{"compound": "Sr₃Ca₇Pt₄", "space_group": "C2/m, no. 12", "method": "r²SCAN", "per-atom electron population of the occupied Pt(5d) states": 9.5, "occupied Pt 5d band center relative to the Fermi level [eV]": -2.90}
{"compound": "ScMn₅Pt₆", "space_group": "Cmmm, no. 65", "method": "r²SCAN", "per-atom electron population of the occupied Sc(3d) states": 1.9, "occupied Sc 3d band center relative to the Fermi level [eV]": -3.36, "per-atom electron population of the occupied Mn(3d) states": 5.5, "occupied Mn 3d band center relative to the Fermi level [eV]": -3.65, "per-atom electron population of the occupied Pt(5d) states": 9.1, "occupied Pt 5d band center relative to the Fermi level [eV]": -3.92}
{"compound": "Pd₆CuIn₃", "space_group": "P2₁/m, no. 11", "method": "r²SCAN", "per-atom electron population of the occupied In(5p) states": 2.0, "occupied In 5p band center relative to the Fermi level [eV]": -3.85}
{"compound": "La₂IrB₁₀", "space_group": "Pbam, no. 55", "method": "r²SCAN", "per-atom electron population of the occupied B(2p) states": 2.4, "occupied B 2p band center relative to the Fermi level [eV]": -5.02}
{"compound": "PdSnAs₂", "space_group": "C2/m, no. 12", "method": "r²SCAN", "per-atom electron population of the occupied As(4s) states": 1.7, "occupied As 4s band center relative to the Fermi level [eV]": -10.81, "per-atom electron population of the occupied As(4p) states": 3.3, "occupied As 4p band center relative to the Fermi level [eV]": -3.49}
{"compound": "BaGa₂As₂O₇", "space_group": "R32, no. 155", "method": "r²SCAN", "per-atom electron population of the occupied Ba(5p) states": 5.9, "barium 5p band centre (filled states only, valence band top at zero) [eV]": -10.91, "per-atom electron population of the occupied Ga(4s) states": 0.5, "gallium 4s band centre (filled states only, valence band top at zero) [eV]": -6.07, "per-atom electron population of the occupied Ga(4p) states": 0.8, "gallium 4p band centre (filled states only, valence band top at zero) [eV]": -3.61}
{"compound": "C6H12N2O5", "space_group": "C2/c", "method": "r2SCAN+rVV10", "per-atom electron population of the occupied C(2p) states": 2.4, "carbon 2p band centre (filled states only, valence band top at zero) [eV]": -5.24, "per-atom electron population of the occupied H(1s) states": 0.6, "hydrogen 1s band centre (filled states only, valence band top at zero) [eV]": -5.51, "per-atom electron population of the occupied O(2p) states": 4.5, "oxygen 2p band centre (filled states only, valence band top at zero) [eV]": -3.34}
{"compound": "BaSrNp₂O₆", "space_group": "Cmmm, no. 65", "method": "r2SCAN+U", "per-atom electron population of the occupied O(2p) states": 4.9, "oxygen 2p band centre (filled states only, valence band top at zero) [eV]": -3.21}
{"compound": "Ca₂Ni₄PtAs₃", "space_group": "P-4m2, no. 115", "method": "r²SCAN", "per-atom electron population of the occupied As(4p) states": 4.1, "occupied As 4p band center relative to the Fermi level [eV]": -4.24}
{"compound": "GaPSe₄", "space_group": "P222, no. 16", "method": "r2SCAN+rVV10", "per-atom electron population of the occupied Ga(4s) states": 1.0, "gallium 4s band centre (filled states only, valence band top at zero) [eV]": -7.00, "per-atom electron population of the occupied Ga(4p) states": 1.7, "per-atom electron population of the occupied P(3p) states": 2.9, "per-atom electron population of the occupied Se(4p) states": 4.3, "selenium 4p band centre (filled states only, valence band top at zero) [eV]": -2.39}
{"compound": "HfGa₂Al₆", "space_group": "C2/m, no. 12", "method": "r²SCAN", "per-atom electron population of the occupied Al(3p) states": 2.0, "occupied Al 3p band center relative to the Fermi level [eV]": -4.32}
{"compound": "YMnFeP₂", "space_group": "I-4m2, no. 119", "method": "r²SCAN", "per-atom electron population of the occupied Y(4d) states": 2.3, "per-atom electron population of the occupied Mn(3d) states": 5.9, "occupied Mn 3d band center relative to the Fermi level [eV]": -2.66, "per-atom electron population of the occupied Fe(3d) states": 6.9, "occupied Fe 3d band center relative to the Fermi level [eV]": -2.57, "per-atom electron population of the occupied P(3p) states": 3.8}
{"compound": "NaYPd6O8", "space_group": "Pm-3", "method": "r²SCAN", "per-atom electron population of the occupied Y(4d) states": 1.2, "occupied Y 4d band center relative to the Fermi level [eV]": -4.85, "per-atom electron population of the occupied Pd(4d) states": 8.6, "occupied Pd 4d band center relative to the Fermi level [eV]": -3.10, "per-atom electron population of the occupied O(2p) states": 4.9, "occupied O 2p band center relative to the Fermi level [eV]": -4.94}
{"compound": "Y₃Sc", "space_group": "Pmmn, no. 59", "method": "r²SCAN", "per-atom electron population of the occupied Y(4d) states": 2.1, "occupied Y 4d band center relative to the Fermi level [eV]": -1.02, "per-atom electron population of the occupied Sc(3d) states": 1.6, "occupied Sc 3d band center relative to the Fermi level [eV]": -0.84}
{"compound": "Tl2Ca2O5", "space_group": "Cmc21", "method": "r²SCAN", "per-atom electron population of the occupied Tl(6s) states": 0.9, "thallium 6s band centre (filled states only, valence band top at zero) [eV]": -5.17, "per-atom electron population of the occupied Tl(6p) states": 0.8, "thallium 6p band centre (filled states only, valence band top at zero) [eV]": -2.79, "per-atom electron population of the occupied O(2p) states": 5.1, "oxygen 2p band centre (filled states only, valence band top at zero) [eV]": -1.71}
{"compound": "Ba₂Pd₂Sn", "space_group": "Immm, no. 71", "method": "r²SCAN", "per-atom electron population of the occupied Ba(5p) states": 6.0, "occupied Ba 5p band center relative to the Fermi level [eV]": -13.87, "per-atom electron population of the occupied Pd(4d) states": 9.5, "occupied Pd 4d band center relative to the Fermi level [eV]": -2.69, "per-atom electron population of the occupied Sn(5s) states": 1.6, "occupied Sn 5s band center relative to the Fermi level [eV]": -7.16}
{"compound": "Ca3GaAlGe2", "space_group": "Imm2", "method": "r²SCAN", "per-atom electron population of the occupied Ga(4s) states": 1.2, "occupied Ga 4s band center relative to the Fermi level [eV]": -7.05, "per-atom electron population of the occupied Ga(4p) states": 2.7, "occupied Ga 4p band center relative to the Fermi level [eV]": -2.86, "per-atom electron population of the occupied Al(3p) states": 2.5, "occupied Al 3p band center relative to the Fermi level [eV]": -3.08}
{"compound": "Cs₂CdBiH", "space_group": "P2₁/m, no. 11", "method": "r2SCAN+rVV10", "per-atom electron population of the occupied Bi(6p) states": 4.6, "bismuth 6p band centre (filled states only, valence band top at zero) [eV]": -0.73, "per-atom electron population of the occupied H(1s) states": 1.6, "hydrogen 1s band centre (filled states only, valence band top at zero) [eV]": -3.24}
{"compound": "CeCu₅Sn", "space_group": "Pnma, no. 62", "method": "r²SCAN", "per-atom electron population of the occupied Sn(5s) states": 1.4, "occupied Sn 5s band center relative to the Fermi level [eV]": -7.95, "per-atom electron population of the occupied Sn(5p) states": 3.2, "occupied Sn 5p band center relative to the Fermi level [eV]": -3.14}
{"compound": "pyrite-type AuSb₂", "method": "r²SCAN", "per-atom electron population of the occupied Au(5d) states": 9.5, "occupied Au 5d band center relative to the Fermi level [eV]": -5.45, "per-atom electron population of the occupied Sb(5s) states": 1.8, "occupied Sb 5s band center relative to the Fermi level [eV]": -9.37, "per-atom electron population of the occupied Sb(5p) states": 3.3, "occupied Sb 5p band center relative to the Fermi level [eV]": -3.34}
{"compound": "Bi25FeO40", "space_group": "P23", "method": "r2SCAN+U", "per-atom electron population of the occupied O(2p) states": 5.0, "oxygen 2p band centre (filled states only, valence band top at zero) [eV]": -2.50}
{"compound": "RbTl₂PaCl₈", "space_group": "P2/m, no. 10", "method": "r2SCAN+rVV10", "per-atom electron population of the occupied Rb(4p) states": 6.0, "rubidium 4p band centre (filled states only, valence band top at zero) [eV]": -9.36, "per-atom electron population of the occupied Tl(6s) states": 1.9, "thallium 6s band centre (filled states only, valence band top at zero) [eV]": -3.08, "per-atom electron population of the occupied Tl(6p) states": 0.7, "per-atom electron population of the occupied Pa(6d) states": 2.5}
{"compound": "La₂Zn₄AlGe₃", "space_group": "P-4m2, no. 115", "method": "r²SCAN", "per-atom electron population of the occupied La(5d) states": 2.4, "occupied La 5d band center relative to the Fermi level [eV]": -3.14, "per-atom electron population of the occupied La(4f) states": 0.2, "occupied La 4f band center relative to the Fermi level [eV]": -1.79, "per-atom electron population of the occupied Zn(3d) states": 9.9, "occupied Zn 3d band center relative to the Fermi level [eV]": -8.23}
{"compound": "C12H12N6O8", "space_group": "P21/c", "method": "r2SCAN+rVV10", "per-atom electron population of the occupied N(2p) states": 3.4, "nitrogen 2p band centre (filled states only, valence band top at zero) [eV]": -6.27}
{"compound": "CaYAg₆", "space_group": "C2/m, no. 12", "method": "r²SCAN", "per-atom electron population of the occupied Y(4d) states": 2.3, "occupied Y 4d band center relative to the Fermi level [eV]": -2.35, "per-atom electron population of the occupied Ag(4d) states": 9.8, "occupied Ag 4d band center relative to the Fermi level [eV]": -5.01}
{"compound": "Ag₂ZnSnTe₃S", "space_group": "Cm, no. 8", "method": "r2SCAN+rVV10", "per-atom electron population of the occupied Sn(5p) states": 2.1, "per-atom electron population of the occupied Te(5s) states": 1.8, "occupied Te 5s band center relative to the Fermi level [eV]": -11.60, "per-atom electron population of the occupied Te(5p) states": 4.6, "occupied Te 5p band center relative to the Fermi level [eV]": -2.93, "per-atom electron population of the occupied S(3p) states": 4.9}
{"compound": "α-GdB₃O₆", "method": "r²SCAN", "per-atom electron population of the occupied O(2p) states": 4.9, "oxygen 2p band centre (filled states only, valence band top at zero) [eV]": -3.27}
{"compound": "ScAgZnGa", "space_group": "F-43m, no. 216", "method": "r²SCAN", "per-atom electron population of the occupied Ga(4s) states": 1.4, "occupied Ga 4s band center relative to the Fermi level [eV]": -6.95, "per-atom electron population of the occupied Ga(4p) states": 2.9, "occupied Ga 4p band center relative to the Fermi level [eV]": -3.14}
{"compound": "Ag2NiRhF8", "space_group": "P2/m", "method": "r2SCAN+U", "per-atom electron population of the occupied F(2p) states": 5.6, "occupied F 2p band center relative to the Fermi level [eV]": -4.57}
{"compound": "BaSr₂Y₂Cu₂PtO₁₀", "space_group": "Cm, no. 8", "method": "r2SCAN+U", "per-atom electron population of the occupied Ba(5p) states": 5.9, "barium 5p band centre (filled states only, valence band top at zero) [eV]": -11.32, "per-atom electron population of the occupied Y(4d) states": 1.3, "yttrium 4d band centre (filled states only, valence band top at zero) [eV]": -2.85, "per-atom electron population of the occupied Cu(3d) states": 9.2, "copper 3d band centre (filled states only, valence band top at zero) [eV]": -3.81}
{"compound": "Hf5ZnSn3", "space_group": "P63/mcm", "method": "r²SCAN", "per-atom electron population of the occupied Sn(5p) states": 3.0, "occupied Sn 5p band center relative to the Fermi level [eV]": -2.95}
{"compound": "C₁₄H₁₂N₄O₅", "space_group": "P-1, no. 2", "method": "r2SCAN+rVV10", "per-atom electron population of the occupied C(2p) states": 2.7, "carbon 2p band centre (filled states only, valence band top at zero) [eV]": -5.29, "per-atom electron population of the occupied H(1s) states": 0.6, "hydrogen 1s band centre (filled states only, valence band top at zero) [eV]": -6.02, "per-atom electron population of the occupied O(2p) states": 4.3, "oxygen 2p band centre (filled states only, valence band top at zero) [eV]": -4.24}